MnFeSc2O6 (manganese iron scandium oxide) (#8); r2SCAN+U; theoretical density 4.46 g cm⁻³; E_hull (compound itself excluded from the hull) 5 meV atom⁻¹
Pt3InAs5 (P212121); r2SCAN+rVV10; theoretical density 10.55 g cm⁻³; E_hull (compound itself excluded from the hull) 133 meV atom⁻¹; cohesive energy of the solid 4.50 eV per atom; N(EF) 0.27 per eV per atom
Al3Si (aluminum silicide) (#13); r²SCAN; theoretical density 2.61 g cm⁻³; E_hull (compound itself excluded from the hull) 87 meV atom⁻¹; cohesive energy of the solid 3.77 eV per atom; N(EF) 0.33 per eV per atom
Mg2O(CN2) (#12); r2SCAN+rVV10; theoretical density 2.86 g cm⁻³; E_hull (compound itself excluded from the hull) 30 meV atom⁻¹; cohesive energy of the solid 5.47 eV per atom